Calculated properties

We ran r²SCAN+rVV10 on Zn-site Co (CoZn) in SrAu$_2$ZnSn in I$\bar{4}$m2, tetragonal (1/5 substitution) (remark: doubtful: it includes the strain energy of another functional's geometry) and found that its ΔE<sub>sub</sub> is 1.26 eV.